Computed values

| formula | system | functional | remark | adsorption energy (negative if bound) [eV] |
|---|---|---|---|---|
| ClF$_{3}$ on dehydrated amorphous SiO$_{2}$ with strained, exposed Si and 1.4 free OH/nm² | molecular adsorbate, areal density 0.69 nm⁻² | r2SCAN+rVV10 | this method missed its lab check; one small patch, and a learned potential made the glass; the surface is metastable, as it has a lower form; at best metastable, as a reacted form is lower in r2SCAN+rVV10 | -0.67 |